optB88-vdW//rev-vdW-DF2 predicts that SiF$_2$(a) → SiF(a) + F(a) on the Mo(110) surface with a preadsorbed oxygen density of 10.7 atoms/nm² (simulation cell of 1.12 nm² in the surface plane) (remark: not checked against measurements; the layer rearranges into a higher form than its reference, and a lower one may exist; the layer has a lower arrangement that the search missed) has a reaction energy (each species adsorbed separately) of -0.30 eV. binary-encounter-Bethe (BEB) theory on Hartree-Fock orbitals with an ωB97M-V threshold predicts that gaseous OF (name: oxygen monofluoride) (remark: not checked against measurements) has an electron energy at the peak of the ionization cross section of 122 eV. r²SCAN gives a Co atom occupying a Cu lattice site (CoCu) in cuprite (cuprous oxide) a unpaired electrons (charge +1) of 3, a unpaired electrons (charge 0) of 2, a local moment on the Co atom (charge +1, in its PAW sphere) of 2.29 μB and a local moment on the Co atom (charge 0, in its PAW sphere) of 1.99 μB. r²SCAN predicts that a Ga vacancy near the interface of Al2O3 on GaN(0001) (6.1 Å into the GaN from interface 1 (Ga-face (0001) GaN against Al$_2$O$_3$), site bonded to 4 N) (remark: one site in one model; not converged with the cell's size; the same calculation in HSE06 missed its lab check) has an effective correlation energy U (charge -2) of 0.31 eV. ωB97M-V//ωB97X-D3(BJ) gives the gas-phase dissociative electron attachment e⁻ + TaCl4(acac) → TaCl3(acac)⁻ + Cl (acac: acetylacetonato) (remark: not checked against measurements; spin-contaminated) a thermochemical threshold energy at 0 K of 2.07 eV. r²SCAN with semicore states predicts that an O atom (bonded to 2 Ga and 1 Zn at 1.83 to 1.91 Å) in amorphous phase of In-Ga-Zn-O with 1:3:6 cation stoichiometry (melt-quench model no. 1, without defects) (remark: such values missed their lab check; a learned potential made the glass) has a quadrupole coupling C_Q of ¹⁷O of 4.73 MHz. transition-state theory on rev-vdW-DF2//r²SCAN+rVV10 gives the reaction HfCl4 → HfCl3* + Cl* at a full inhibitor layer of acetic acid (bound by AcOH + OH* → C2H3O2* + H2O; 6.7 per nm²) on amorphous HfO2 with 6.7 OH per nm² (1.19 nm² cell, gas at 10 Pa) (remark: not checked against measurements; from a constrained structure, not a true saddle; one patch of a glass that a learned potential made; other bonds change too; with estimated vibrations) a Arrhenius activation energy of the reaction from the adsorbed state (250 °C) of 4.52 eV, a log10 of the rate constant of the reaction from the adsorbed state in s⁻¹ (250 °C) of -30.5 and a log10 of the reaction probability per collision (250 °C) of -37.0. r²SCAN gives an O atom (bonded to 1 In, 1 Ga and 1 Zn; 3.02 Å from the defect) at an O vacancy holding two H (charge +2; as one H on metal and a hydroxyl; the missing O was bonded to 2 Ga and 1 Zn; nearest metals Ga at 2.0 Å, Zn at 2.1 Å, Ga at 2.5 Å, Ga at 3.1 Å and In at 3.4 Å) in amorphous InGaZnO$_4$ (a-InGaZnO$_4$) (remark: not checked against measurements; a learned potential made the glass; without the cell's charged background, about 0.2 eV higher per unit of positive charge; with the core hole its sign may differ) an initial-state O 1s binding-energy shift (relative to its element's mean in the defect-free film) of -0.24 eV and an initial-state O 1s binding-energy shift (relative to the same atom without the defect) of 0.06 eV. HSE06 gives interstitial Si (Si$_\text{i}$) in aluminum nitride (Δμ$_i$ = 0 for all elements, relative to the elemental phases) (remark: a lower state may be missing; not checked against measurements) a formation energy with Fermi level in mid gap of 7.71 eV, a most stable charge with Fermi level in mid gap of 2 e, a formation energy with Fermi level at valence band top (charge +2) of 2.11 eV, a formation energy with Fermi level at valence band top (charge 0) of 9.60 eV, a formation energy with Fermi level at valence band top (charge -1) of 13.56 eV and a formation energy with Fermi level at valence band top (charge -2) of 18.21 eV. harmonic transition-state theory on RPBE//rev-vdW-DF2 gives the reaction CHNH2* → CHNH* + H* on Ni-terminated δ-Ni2Si(100) (axes b < a < c) a log10 of the forward rate constant in s⁻¹ (200 °C) of 6.1, a log10 of the forward rate constant in s⁻¹ (300 °C) of 7.4, a log10 of the forward rate constant in s⁻¹ (400 °C) of 8.3 and a log10 of the backward rate constant in s⁻¹ (300 °C, per site at unit coverages) of 4.2. ωB97M-V/SMD//B3LYP-D4 predicts that aqueous Si–N bond cleavage by HF at a SiH-NH corner site of the Si$_4$(NH)$_6$ cage model of silicon nitride (other corners H-terminated) (explicit solvation by 3 further H2O, 1 mol dm⁻³ etchant, by an associative mechanism) (remark: this method missed its lab check; the change with temperature is unreliable; ωB97M-V's Si-N barriers are far below those from measured etch rates) has a Gibbs energy barrier at 80 °C (largest rise from the reactants or any minimum reached first) of 28.0 kJ/mol and a log10 of the Eyring rate per bond in s⁻¹ (80 °C, 1 mol/L of etchant) of 8.7. PBEsol on r²SCAN+rVV10 geometries gives a free-standing (001) film of 6 cation layers cut from polar orthorhombic (Pca21) HfO2 (polar axis c, 1×2 cell, with 2 × (OH⁻ added on the positive face and H⁺ added on the negative face), doped with 1 Ta for Hf and 1 N for O per 52 Å² cell, dopants in the outermost cation layer at the polarization's negative face) (remark: the same calculation in r2SCAN+rVV10 missed its lab check; includes a lasting rearrangement of the host) a segregation energy from the film's middle (negative if favorable) of -1.142 eV per Ta. r²SCAN+rVV10 predicts that AlMeCl2 adsorbed on bare Ge(100), with buckled dimers (p(2×2)) (associative (non-dissociative) adsorption at 0.78 nm⁻²) has a deformation energy of the surface of 0.45 eV, a deformation energy of the adsorbate of 1.11 eV, an interaction energy of the deformed adsorbate and surface of -3.25 eV and a nonlocal dispersion term of the adsorption energy of -0.31 eV. LAK on r²SCAN geometries gives an In atom (neighbours O at 2.03, 2.09, 2.10, 2.13 and 2.32 Å; nearest metal In at 3.10 Å; 2.57 Å from the defect) at interstitial H (charge +1; as a hydroxyl; nearest metals In at 2.6 Å, In at 2.7 Å, In at 2.9 Å, In at 3.0 Å and In at 3.2 Å) in amorphous In-Zn oxide (In:Zn = 5:1) (remark: such values missed their lab check, which had only other elements; a learned potential made the glass) a quadrupole coupling C_Q of ¹¹⁵In of -301 MHz and a field-gradient asymmetry η of 0.39. LAK on r²SCAN geometries predicts that Sn-substituted 3C-SiC (F-43m) at a doping level of 1.8×10²¹ atoms/cm³ (3.7% of Si lattice positions) (periodically doped with neutral impurities, r2SCAN cell parameters from before doping, excluding SOC) (remark: not checked against measurements) has a shift of the valence band edge on doping (aligned at the host's cores) of 0.074 eV, a spectral weight kept by the valence band edge of 86 %, a share of the valence band edge on Sn of 6.3 %, a shift of the conduction band edge on doping (aligned at the host's cores) of 0.003 eV, a spectral weight kept by the conduction band edge of 98 % and a share of the conduction band edge on Sn of 4.9 %. HSE06 ΔSCF on r²SCAN+rVV10 geometries gives a surface Zr atom (bonded to 6 O, and to Cl of the adsorbate; 1.7 Å below the adsorbate-free surface's top heavy atom) beside reacted Cl2 (split into Cl (on Zr) and ClHO (with OH from the slab, on Zr)) on hydroxylated monoclinic ZrO$_2$(-111) surface (4.5 bridging OH/nm²) (coverage = 0.75/nm2) (remark: its lab check passed, but had no case like this; other products may be lower; less sure for a transition metal in a compound) a core-level Zr 3d5/2 binding-energy shift (relative to the substrate's own line) of 0.05 eV. r²SCAN predicts that As on Si's site next to interstitial O in alpha-quartz SiO2 (P3221) (charge +1, C1 symmetry, atom: the defect's O, with 1 O and 1 As as neighbours) has a bond angle O-O-As of 97 degrees. ωB97M-V//r²SCAN+rVV10 gives the reaction Si(nPr)(OMe)3 → Si(nPr)(OMe)2* + OMe* (Si(nPr)(OMe)3 = trimethoxy(propyl)silane) on amorphous MoO$_3$, OH coverage 4.1 nm⁻² (native MoOx model) (lateral cell area: 1.46 nm²) (remark: r2SCAN+rVV10 missed its lab check on barriers; from a constrained structure, not a true saddle; one patch of a glass that a learned potential made) an activation barrier (from the adsorbed state) of 0.77 eV and a transition-state energy (relative to the separated reactants) of -0.27 eV. r²SCAN with semicore states gives an O atom (bonded to 2 In and 1 Ga at 1.82 to 2.17 Å) (the lower in coupling of 2 such) in amorphous phase of In-Ga-Zn-O with 2:1:1 cation stoichiometry (melt-quench model no. 5, without defects) (remark: such values missed their lab check; a learned potential made the glass) a quadrupole coupling C_Q of ¹⁷O of 4.67 MHz. HSE06-D3(BJ)//r²SCAN+rVV10 predicts that the reaction C4H12NOSi* + H2O → C4H13NOSi + OH* at a full inhibitor layer of bis(dimethylamino)dimethylsilane (bound by SiMe2(NMe2)2 + H* → SiC4H12N* + C2H7N; 3.1 per nm²) on a-Ta$_2$O$_5$ slab with 4.7 surface OH per nm² (lateral cell area: 1.27 nm²) (remark: r2SCAN+rVV10 missed its lab check on layers' densities and losses; one patch of a glass that a learned potential made; the slab has a lower form) has a reaction energy (from the separated reactants to the adsorbed products) of 0.61 eV, a reaction energy (from the separated reactants to the separated products) of 1.37 eV and a desorption energy of the gaseous product of 0.76 eV. scalar-relativistic PBE0 gives the Se–Se pair (neutral atoms, isolated) (most stable electronic state found, E = 0 for the dissociated atoms) (remark: not checked against measurements) an interaction energy (2 Å apart) of -3.305 eV. r²SCAN+rVV10 predicts that the reaction [C2H5O]* + HfCl4 → Cl* + [C2H5O]HfCl3 at a full inhibitor layer of ethanol (bound by EtOH + OH* → C2H5O* + H2O; 5.4 per nm²) on amorphous Al2O3 with 7.2 OH per nm² (1.11 nm² cell) (remark: not checked against measurements; from a constrained structure, not a true saddle; one patch of a glass that a learned potential made; the slab has a lower form) has a transition-state energy (relative to the separated reactants) of -0.51 eV and an activation barrier (from the adsorbed state) of 0.46 eV. r²SCAN gives polar orthorhombic (Pca21) Hf0.5Zr0.5O2 with Si on 3.12% of the cation sites and uncompensated vacancies on 1.56% of the O sites (stress-free, one quasi-random Zr16Hf15SiO63 cell, uniform polarization reversal with the polar and spacer layers swapping roles) (remark: not checked against measurements) a switching barrier of 74.1 meV per formula unit, an energy of the reversed state relative to the start, with the dopants left in place of 6.1 meV per formula unit and a spontaneous polarization (half the charge switched along c) of 48.5 μC/cm². HSE06 on r²SCAN+rVV10 geometries gives a t-Hf$_{0.5}$Zr$_{0.5}$O$_2$ (110) slab in vacuum (P42/nmc, 6 cation layers) (indexed using lattice parameters 3.6, 3.6 and 5.2 Å, Hf planes alternating with Zr planes, 2 additional peroxidic O per 26 Å² on each of the two surfaces) (remark: not checked against measurements; it may have no barrier to the lower form; only metastable) a surface energy (mean of both faces, relative to the crystal and free O2 at 0 K) of 2.13 J/m2, an energy relative to the bulk monoclinic (P21/c) phase and free O2 at 0 K of 706.6 meV per cation, an energy change from the bare film (per O added as a peroxide, taking up O2, negative if favorable) of 0.263 eV, a magnitude of the difference between its faces' vacuum levels of 0.01 eV and a change in ionisation energy from the bare film (from the bulk band edge, mean of both faces) of 1.57 eV. transition-state theory on optB88-vdW//r²SCAN+rVV10 predicts that the reaction MoO2Cl2 → MoOCl2* + O* on bare TiC(100) (1.21 nm² cell, gas at 10 Pa) (remark: r2SCAN+rVV10 missed its lab check on sticking probabilities; a higher saddle may lie on the way; a structure isn't fully relaxed; the product can fall back, so it assumes a further step that takes 1 s; with estimated vibrations) has a log10 of the net rate per site in s⁻¹, ignoring competing reactions (150 °C) of -13.6, a log10 of the net rate per site in s⁻¹, ignoring competing reactions (250 °C) of -10.7, a log10 of the net rate per site in s⁻¹, ignoring competing reactions (350 °C) of -8.8 and a log10 of the net rate per site in s⁻¹, ignoring competing reactions (450 °C) of -7.3. PBE0-D3(BJ)//ωB97X-D3(BJ) predicts that the gas-phase dissociation ZrO(OH) → ZrO + OH (remark: not checked against measurements; a ground state's spin is unsure) has a bond dissociation energy at 0 K of 5.12 eV. r²SCAN+rVV10 predicts that rutile TiO$_2$ with 2 Ti replaced by Dy and 1 oxygen vacancy in a supercell of 12 formula units (most stable of the configurations tested, unstressed, P1 space group) (remark: not checked against measurements; the rutile cell is partly reconstructed; the rutile cell can't hold a distortion that may lower it; 4f levels left out) has a share of O in the valence band edge of 0.98, a share of Ti in the conduction band edge of 0.89 and a share of O in the conduction band edge of 0.09. HSE06 gives Ta on Si's site in β-Si3N4 (P63/m) (charge 0, spin 1/2, about Cs symmetry, nucleus: Ta with 5 N at 1.94 to 2.73 Å, part of the defect and with the most spin) (remark: transition-metal guests' couplings missed their lab check; much of the isotropic part may be the PAW potential's error; the PAW potential made test molecules' isotropic parts too large; the orbital term is left out, and may be large; the isotropic part lacks core polarization; in a test radical the isotropic part was over 25% off the all-electron value) a principal ¹⁸¹Ta hyperfine value (smallest in size) of -124 MHz, a principal ¹⁸¹Ta hyperfine value (middle in size) of -288 MHz and a principal ¹⁸¹Ta hyperfine value (largest in size) of -332 MHz. rev-vdW-DF2 predicts that SiCl on Ru(0001) (simulation cell of 1.02 nm² in the surface plane) has a work function (7.9 per nm²) of 5.18 eV, a mean Bader charge per adsorbate (7.9 per nm²) of 0.46 e, a work function (8.8 per nm²) of 5.19 eV, a mean Bader charge per adsorbate (8.8 per nm²) of 0.47 e, a work function (9.8 per nm²) of 4.94 eV and a mean Bader charge per adsorbate (9.8 per nm²) of 0.50 e. r²SCAN on HSE06 geometries gives the N–N complex (NO–NO) in zinc oxide (charge -1, spin 1/2, about Cs symmetry, nucleus: Zn with 1 N at 1.94 Å and 3 O at 1.99 to 2.02 Å, 1.94 Å from the atom with the most spin, mean of 2 alike) a quadrupole coupling eQVzz/h of ⁶⁷Zn of -15.6 MHz and a net spin on the atom (in its Voronoi cell) of 0.023 electrons. transition-state theory on optB88-vdW//r²SCAN+rVV10 gives the reaction Si-H* + MoCl5 → Si-Cl* + MoHCl4 at a full inhibitor layer of butylphosphonic acid (bound by BuPO3H2 + H* → PC4H10O3* + H2; 5.1 per nm²) on Si(100)-(2×1):H with one H per dimer atom (at a gas pressure of 10 Pa, in a 1.18 nm² simulation cell) (remark: not checked against measurements; a surface atom is drawn up, over an unknown barrier; from a constrained structure, not a true saddle; other bonds change too; with estimated vibrations) a log10 of the rate constant of the reaction from the adsorbed state in s⁻¹ (400 °C) of -8.9. r²SCAN+rVV10 gives wurtzite AlN with 12.5% Zn and 4.17% Mo on the cation sublattice (fully relaxed, single Al$_{40}$Zn$_6$Mo$_2$N$_{48}$ SQS, single domain) (remark: not checked against measurements; the gap is narrow, which makes responses unsure) an elastic constant C11 of 363 GPa, an elastic constant C12 of 138 GPa, an elastic constant C13 of 109 GPa, an elastic constant C33 of 324 GPa and an elastic constant C44 of 103 GPa.